Calculated properties

formula & symmetry & method & result \\
\hline
tetragonal strontium molybdate & - & r2SCAN & temperature coefficient of the band gap at room temperature -1.12 meV/K; ΔE_g(ZPR) -635 meV; vibrational correction to the energy gap at room temperature including zero-point motion -830 meV; ΔE_g (0 K → 300 K) -195 meV; average electronic dielectric constant 3.50 \\
Zr2Cu2In & P42/mnm, #136 & r2SCAN & highest lattice vibrational frequency 243 cm-1; average phonon wavenumber 150 cm-1; Debye temperature Θ_D based on the mean phonon frequency ⟨ω⟩ 287 K; largest phonon band gap 0 cm-1; ZPE 27.8 meV per atom; c_V(298 K) 0.280 J/g·K \\